Simulation summary

Task: estimate the r2SCAN meta-GGA result for β-Bi2O3.
Answer: magnetization M 0.00 μ_B/atom

Q: What does r2SCAN+rVV10 give for CuHgZnAlS4 in I-4?
A: The magnetization M is 0.00 μ_B/atom.

Task: estimate the r2SCAN meta-GGA result for pyrochlore La2Hf2O7.
Answer: magnetization M 0.00 μ_B/atom

Q: What does r2SCAN meta-GGA give for BeZn8As6 in P21?
A: The magnetization M is 0.00 μ_B/atom.

Task: estimate the r2SCAN meta-GGA result for Mg5Mo4Re2O24 in P-1.
Answer: magnetization M 0.00 μ_B/atom

Task: estimate the r2SCAN meta-GGA result for Ag2CuPTeSe3 in Pmn2_1.
Answer: magnetization M 0.00 μ_B/atom

Q: What does r2SCAN+rVV10 give for NiPtS2 in Pmna?
A: The magnetization M is 0.00 μ_B/atom.

Task: estimate the r2SCAN meta-GGA result for FeAl2Si2 in C2/m.
Answer: magnetization M 0.00 μ_B/atom

Task: estimate the HSE06+D3 result for SmInS3 in Pnma (remark: 4f moments left out).
Answer: magnetization M 0.00 μ_B/atom

Task: estimate the r2SCAN meta-GGA result for Ta4ON4 in I4/m.
Answer: magnetization M 0.00 μ_B/atom

Q: What does r2SCAN meta-GGA give for LiAg2SbSeS3 in Pc?
A: The magnetization M is 0.00 μ_B/atom.

Task: estimate the r2SCAN+rVV10 result for Re4PS8Br2 in P-1.
Answer: magnetization M 0.00 μ_B/atom